{"formula": "amorphous S39As34Ge27", "xc": "r2SCAN with HSE06's shift", "remark": "a learned potential made the glass; this method failed a lab check: Tauc gap, between like materials", "calculated Tauc gap [eV]": 1.22}
{"formula": "amorphous Si82B18 oxynitride with 25% N", "xc": "r2SCAN with HSE06's shift", "remark": "a learned potential made the glass", "calculated Tauc gap [eV]": 5.95, "n at 633 nm": 1.619}
{"formula": "amorphous SiO2-P2O5 (molar ratio 84.4:15.6)", "xc": "r2SCAN with HSE06's shift", "remark": "a learned potential made the glass", "calculated Tauc gap [eV]": 7.65, "n at 633 nm": 1.489}
{"formula": "amorphous Si0.59Al0.41O0.57N0.82", "xc": "r2SCAN with HSE06's shift", "remark": "a learned potential made the glass", "calculated Tauc gap [eV]": 4.90, "n at 633 nm": 1.878}